Computed values

We ran ωB97M-V//ωB97X-D3(BJ) on the gas-phase dissociation Zr(NHMe)(OMe)3 → Zr(OMe)3 + NHMe (remark: not checked against measurements) and found that its bond strength (BDE, 0 K) is 3.86 eV.

When the gas-phase dissociation GeEt3Cl → GeEt3 + Cl is calculated with B2GP-PLYP-D3(BJ)//ωB97X-D3(BJ) (remark: not checked against measurements), the bond strength (BDE, 0 K) is 4.51 eV.

We ran ωB97M-V//ωB97X-D3(BJ) on the gas-phase dissociation Ru(OMe)3 → Ru(OMe)2 + OCH3 (remark: not checked against measurements) and found that its bond strength (BDE, 0 K) is 2.75 eV.

We ran r²SCAN-D4//ωB97X-D3(BJ) on the reaction CoCl(g) → Co(g) + Cl(g) (remark: not checked against measurements; the double hybrid and the other functionals disagree) and found that its bond strength (BDE, 0 K) is 3.96 eV.

When the gas-phase dissociation NHMe → NMe + H (parent molecule: methylaminyl radical) is calculated with ωB97M-V//ωB97X-D3(BJ) (remark: not checked against measurements), the bond strength (BDE, 0 K) is 3.57 eV.

When the unimolecular decomposition of CF₃SH(g) to CF₃S(g) and H(g) (parent molecule: trifluoromethanethiol) is calculated with CCSD(T)//ωB97X-D3(BJ) (remark: not checked against measurements), the bond strength (BDE, 0 K) is 3.85 eV.

When the gas-phase dissociation AlCl3(CO) → AlCl2(CO) + Cl is calculated with r²SCAN-D4//ωB97X-D3(BJ) (remark: not checked against measurements), the bond strength (BDE, 0 K) is 4.81 eV.

When the gas-phase dissociation RhCp(CO)(CNMe) → RhCp(CNMe) + CO (CNMe: methyl isocyanide) is calculated with ωB97M-V//ωB97X-D3(BJ) (remark: not checked against measurements; a ground state's spin is unsure), the bond strength (BDE, 0 K) is 2.22 eV.

We ran B2GP-PLYP-D3(BJ)//ωB97X-D3(BJ) on the gas-phase dissociation AsH2(SMe) → AsH2 + SMe (remark: not checked against measurements) and found that its bond strength (BDE, 0 K) is 2.41 eV.

When the gas-phase dissociation SnMeI2 → SnI2 + CH3 is calculated with ωB97M-V//ωB97X-D3(BJ) (remark: not checked against measurements), the bond strength (BDE, 0 K) is 1.14 eV.

We ran CCSD(T)//ωB97X-D3(BJ) on the unimolecular decomposition of GeClI₃(g) to GeClI₂(g) and I(g) (remark: not checked against measurements) and found that its bond strength (BDE, 0 K) is 2.34 eV.

We ran ωB97M-V//ωB97X-D3(BJ) on the gas-phase dissociation SiH(NMe2)2 → SiH(NMe2) + NMe2 (remark: not checked against measurements) and found that its bond strength (BDE, 0 K) is 2.07 eV.

We ran CCSD(T)//ωB97X-D3(BJ) on the gas-phase dissociation InCl3(NH3) → InCl2(NH3) + Cl (remark: not checked against measurements) and found that its bond strength (BDE, 0 K) is 4.03 eV.

When the unimolecular decomposition of B(CF₃)Cl₂(g) to B(CF₃)Cl(g) and Cl(g) is calculated with CCSD(T)//ωB97X-D3(BJ) (remark: not checked against measurements), the bond strength (BDE, 0 K) is 5.21 eV.

When the unimolecular decomposition of C₂H₃(g) to C₂H₂(g) and H(g) (parent molecule: vinyl radical) is calculated with r²SCAN-D4//ωB97X-D3(BJ) (remark: not checked against measurements), the bond strength (BDE, 0 K) is 1.81 eV.

When the gas-phase dissociation RuCpEt(CO)2 → RuCpEt(CO) + CO is calculated with r²SCAN-D4//ωB97X-D3(BJ) (remark: not checked against measurements), the bond strength (BDE, 0 K) is 1.79 eV.